{"compound": "hydroxylated (101) surface of α-cristobalite SiO₂, 4.9 OH nm⁻², all single silanols", "system": "reaction O-ZnMe* + O3 → O-Zn(OOOMe)* (oxidant's insertion; following O-H* + ZnMe2 → O-ZnMe* + CH4; the grafted Zn is bonded to one O of the surface), 1.63 nm² surface cell", "method": "transition-state theory on HSE06-D3(BJ)//r²SCAN+rVV10", "remark": "not checked against measurements; a spin crossing wasn't calculated; its electronic state is in doubt; one determinant describes ozone poorly; the surface has already gained unpaired spins", "log10 of the rate constant in s⁻¹ from the adsorbed state at 100 °C": 9.7, "log10 of the rate constant in s⁻¹ from the adsorbed state at 200 °C": 10.2, "log10 of the rate constant in s⁻¹ from the adsorbed state at 300 °C": 10.6, "log10 of the rate constant in s⁻¹ from the adsorbed state at 400 °C": 10.8}